Simulation summary

Compound, System, Method, Remark, Standard deviation over sites of the formation energy (charge -1) [eV]
H_O (one H on an O site) in amorphous InGaZnO4, "EF at the CBM, chemical potentials referenced to ½O2 and ½H2", DD-PBE0, "a learned potential made the glass; not checked against measurements; some of its traps are shallow in r2SCAN, and may ionise in a larger cell", 0.46